First-principles data

the gas-phase reaction Si(SiH3)(NMe2)3 → Si(SiH3)(NMe2)2 + NMe2 was studied in r2SCAN-D4//PBE0-D3(BJ) (remark: not checked against measurements), where its bond dissociation enthalpy at 298 K equals 349.0 kJ/mol.

Within r2SCAN-D4//PBE0-D3(BJ), the gas-phase reaction Sn(OMe)2 → SnH(OMe) + HCHO (remark: not checked against measurements) is found to have a reaction enthalpy at 298 K of 184.6 kJ/mol.

Within transition-state theory on HSE06-D3(BJ)//r2SCAN+rVV10, the reaction BuSH → SBu* + H* (by S-H scission, opening one of the surface's Si-O bonds; BuSH = butanethiol) on Si-CH3-terminated amorphous SiO2 (4.1 groups per nm²) (1.45 nm² cell, gas at 10 Pa) (remark: r2SCAN+rVV10 missed its lab check on sticking probabilities; may include the release of crowding strain; one patch of a glass that a learned potential made; the slab may have a lower form) is found to have a Arrhenius activation energy of the reaction from the adsorbed state (250 °C) of 1.16 eV, a log10 of the rate constant of the reaction from the adsorbed state in s⁻¹ (250 °C) of 0.4, a log10 of the reverse rate constant in s⁻¹ (250 °C) of 5.7 and a log10 of the forward rate per site in s⁻¹, ignoring the reverse reaction (250 °C) of -6.2.

An O atom (bonded to 1 In, 1 Ga and 2 Zn at 1.88 to 2.28 Å) in amorphous oxide with a metal composition of In:Ga:Zn = 2:3:1 (defect-free, quenched sample 1) was studied in r2SCAN meta-GGA (remark: such values missed their lab check; a learned potential made the glass), where its quadrupole coupling C_Q of ¹⁷O equals 4.28 MHz and its field-gradient asymmetry η equals 0.84.